With DFT (PBEsol), we obtain for the band of the wag of CH2 bonded to C and O (the lower in wavenumber of 2 such; one mode per cell) at the reacting site after the step O-HfCl3* + glycol → O-HfCl2(OCH2CH2OH)* + HCl (earlier: HfCl4 binds at O-H and loses Cl as HCl) on α-cristobalite SiO2(101) with 4.9 single silanols per nm² (1.6 nm² cell) (remark: such values missed their lab check in r2SCAN+rVV10; another conformer than in r2SCAN+rVV10; the product may have lower forms) a harmonic vibrational frequency of 1320 cm^-1.